Simulation summary

We ran rev-vdW-DF2//r2SCAN+rVV10 on the reaction Zn* + 2 F* + iPrOH(g) → Zn vacancy + ZnF(OiPr)(g) + HF(g) at a top Zn atom (originally bonded to 5 F) on ZnF2(110) surface (1.65 nm² surface cell) (remark: r2SCAN+rVV10 missed its lab check on which materials etch) and found that its overall reaction energy per atom removed is 3.35 eV.

When the reaction Fe* + 3 F* + HCl(g) → Fe vacancy + FeF2Cl(g) + HF(g) at a top Fe atom (originally bonded to 5 F) on (01-12) FeF3 at the fivefold site (1.33 nm² surface cell) is calculated with HSE06-D3(BJ)//r2SCAN+rVV10 (remark: r2SCAN+rVV10 missed its lab check on which materials etch), the overall reaction energy per atom removed is 4.06 eV.

We ran HSE06-D3(BJ)//r2SCAN+rVV10 on the reaction Hf* + 4 F* + 2 CO(g) → HfF4(CO)2(g) at the added Hf atom (originally bonded to 6 F) on HfF4(100) with one added HfF4 unit (1.52 nm² cell) (remark: not checked against measurements) and found that its overall reaction energy per atom removed is 1.14 eV.

We ran HSE06-D3(BJ)//r2SCAN+rVV10 on the etch reaction 1/2 Cu2O(s) + HCl(g) + NH3(g) → CuCl(NH3)(g) + 0.5 H2O(g) of bulk Cu2O in Pn-3m (remark: only r2SCAN+rVV10 has a lab check's verdict) and found that its overall reaction energy per atom removed is -0.27 eV.

We ran RPBE//r2SCAN+rVV10 on the reaction In* + 3 F* + 2 Htfac(g) → In vacancy + InF(tfac)2(g) + 2 HF(g) (tfac = trifluoroacetylacetonate) at a top In atom (originally bonded to 3 O and 3 F) on F-terminated bixbyite In2O3(111) (3.4 F nm⁻²) (1.78 nm² surface cell) (remark: r2SCAN+rVV10 missed its lab check on which materials etch) and found that its overall reaction energy per atom removed is 3.24 eV.

We ran HSE06-D3(BJ)//r2SCAN+rVV10 on the reaction Fe* + 2 Cl* + 2 pyridine(g) → Fe vacancy + FeCl2(py)2(g) (py = pyridine) at a top Fe atom (originally bonded to 5 Cl) on FeCl2(10-14) surface (1.50 nm² surface cell) (remark: not checked against measurements; includes a rearrangement of the surface; the vacancy's form may be peculiar to r2SCAN+rVV10) and found that its overall reaction energy per atom removed is 1.13 eV.

When the reaction Al* + 3 F* + 2 Htfac(g) → Al vacancy + AlF(tfac)2(g) + 2 HF(g) (tfac = trifluoroacetylacetonate) at a top Al atom (originally bonded to 5 F) on fivefold-coordinated site on the α-AlF3 (01-12) surface (1.92 nm² surface cell) is calculated with HSE06-D3(BJ)//r2SCAN+rVV10 (remark: r2SCAN+rVV10 missed its lab check on which materials etch), the overall reaction energy per atom removed is 4.17 eV.

We ran HSE06-D3(BJ)//r2SCAN+rVV10 on the reaction Hf* + 4 F* + en(g) → Hf vacancy + HfF4(en)(g) (en = ethylenediamine) at a top Hf atom (originally bonded to 6 F; already out on the surface, 6.3 Å from its lattice site) on surface-fluorinated monoclinic HfO2(-111) (F coverage: 18.3 atoms/nm²) (for a reconstructed variant of the surface, lateral cell area 1.31 nm²) (remark: not checked against measurements; the surface has many rebuilt forms, and lower ones may exist; the surface is metastable, as it has a lower form) and found that its overall reaction energy per atom removed is 0.59 eV.

We ran rev-vdW-DF2//r2SCAN+rVV10 on the reaction Mn* + 2 Cl* + 2 NH3(g) → Mn vacancy + Mn(NH2)2(g) + 2 HCl(g) at a top Mn atom (originally bonded to 5 Cl) on MnCl2(10-14) (1.58 nm² cell) (remark: r2SCAN+rVV10 missed its lab check on which materials etch) and found that its overall reaction energy per atom removed is 4.79 eV.

We ran RPBE//r2SCAN+rVV10 on the reaction Cu* + Br* + NH3(g) → Cu vacancy + CuBr(NH3)(g) at a top Cu atom (originally bonded to 3 Br) on CuBr(110) surface (1.78 nm² surface cell) (remark: not checked against measurements; the whole slab distorted, so it may not be the real surface) and found that its overall reaction energy per atom removed is -0.06 eV.

We ran HSE06-D3(BJ)//r2SCAN+rVV10 on the reaction Sn* + 4 F* + 4 CH3OH(g) → Sn vacancy + Sn(OCH3)4(g) + 4 HF(g) at a top Sn atom (originally bonded to 5 O and 1 F) on surface-fluorinated rutile-type SnO2(110) with an areal F density of 9.3 nm⁻² (1.29 nm² surface cell) (remark: r2SCAN+rVV10 missed its lab check on which materials etch; sensitive to the slab's thickness) and found that its overall reaction energy per atom removed is 6.87 eV.

We ran r2SCAN+rVV10 on the etch reaction LaCl3(s) + 3 HNMe2(g) → La(NMe2)3(g) + 3 HCl(g) of LaCl3 bulk phase in P63/m and found that its overall reaction energy per atom removed is 7.91 eV.

When the reaction Ba* + 2 F* + 2 HCl(g) → Ba vacancy + BaCl2(g) + 2 HF(g) at a top Ba atom (originally bonded to 7 F) on BaF2(111) surface (1.48 nm² surface cell) is calculated with RPBE//r2SCAN+rVV10 (remark: r2SCAN+rVV10 missed its lab check on which materials etch), the overall reaction energy per atom removed is 3.95 eV.

We ran rev-vdW-DF2//r2SCAN+rVV10 on the reaction Ni* + 2 Cl* + HI(g) → NiClI(g) + HCl(g) at the added Ni atom (originally bonded to 4 Cl) on (10-14) surface of NiCl2 with one extra NiCl2 unit (1.44 nm² surface cell) (remark: r2SCAN+rVV10 missed its lab check on which materials etch) and found that its overall reaction energy per atom removed is 0.78 eV.

We ran r2SCAN+rVV10 on the reaction Zr* + 4 F* + 2 C2H6(g) → Zr vacancy + ZrF2(C2H5)2(g) + 2 HF(g) at a top Zr atom (originally bonded to 6 F; already out on the surface, 6.4 Å from its lattice site) on fluorinated monoclinic ZrO2(-111), with 18.0 F per nm² (in a rebuilt form of the surface, 1.33 nm² cell) (remark: this method missed its lab check on which materials etch; the surface has many rebuilt forms, and lower ones may exist; the surface is metastable, as it has a lower form) and found that its overall reaction energy per atom removed is 7.50 eV.

We ran HSE06-D3(BJ)//r2SCAN+rVV10 on the etch reaction SnF4(s) + Hacnac(g) → SnF3(acnac)(g) + HF(g) (acnac = 4-iminopent-2-en-2-olate) of SnF4 bulk phase in I4/mmm (remark: only r2SCAN+rVV10 has a lab check's verdict) and found that its overall reaction energy per atom removed is 1.06 eV.

When the etch reaction CoO(s) + 2 H(Me2amd)(g) → Co(Me2amd)2(g) + H2O(g) (Me2amd = N,N'-dimethylacetamidinate) of CoO bulk phase in Fm-3m is calculated with r2SCAN+rVV10 (remark: another spin state is close in energy), the overall reaction energy per atom removed is 1.37 eV.

When the etch reaction SrF2(s) + 2 pyridine(g) → SrF2(py)2(g) (py = pyridine) of bulk SrF2 in Fm-3m is calculated with r2SCAN+rVV10, the overall reaction energy per atom removed is 2.82 eV.

We ran HSE06-D3(BJ)//r2SCAN+rVV10 on the reaction Sc* + 3 F* + THF(g) → Sc vacancy + ScF3(THF)(g) at a top Sc atom (originally bonded to 5 F) on ScF3(100) at its fivefold site (1.62 nm² cell) (remark: not checked against measurements; includes a rearrangement of the surface; the vacancy's form may be peculiar to r2SCAN+rVV10) and found that its overall reaction energy per atom removed is 4.37 eV.

We ran ωB97M-V//r2SCAN+rVV10 on the reaction Zr* + 4 F* + 2 NH3(g) → ZrF2(NH2)2(g) + 2 HF(g) at the added Zr atom (originally bonded to 6 F) on (100) surface of β-ZrF4 with one ZrF4 unit added (1.54 nm² surface cell) (remark: r2SCAN+rVV10 missed its lab check on which materials etch) and found that its overall reaction energy per atom removed is 4.51 eV.

When the etch reaction LaF3(s) + 2 PEt3(g) → LaF3(PEt3)2(g) of bulk LaF3 in P-3c1 is calculated with rev-vdW-DF2//r2SCAN+rVV10 (remark: only r2SCAN+rVV10 has a lab check's verdict), the overall reaction energy per atom removed is 2.34 eV.

We ran ωB97M-V//r2SCAN+rVV10 on the reaction Hf* + 4 F* + 4 Si(CH3)3(OCH3)(g) → Hf vacancy + Hf(OCH3)4(g) + 4 SiF(CH3)3(g) at a top Hf atom (originally bonded to 6 F) on amorphous HfF4 (1.39 nm² cell) (remark: r2SCAN+rVV10 missed its lab check on which materials etch; one site of one small amorphous model) and found that its overall reaction energy per atom removed is 2.77 eV.

We ran RPBE//r2SCAN+rVV10 on the etch reaction 1/2 Y2O3(s) + 3 CF3COOH(g) → Y(CF3COO)3(g) + 1.5 H2O(g) of Y2O3 bulk phase in Ia-3 (remark: only r2SCAN+rVV10 has a lab check's verdict) and found that its overall reaction energy per atom removed is -0.20 eV.

When the etch reaction NiF2(s) + 2 C2H6(g) → Ni(C2H5)2(g) + 2 HF(g) of NiF2 bulk phase in P42/mnm is calculated with ωB97M-V//r2SCAN+rVV10 (remark: only r2SCAN+rVV10 has a lab check's verdict), the overall reaction energy per atom removed is 5.79 eV.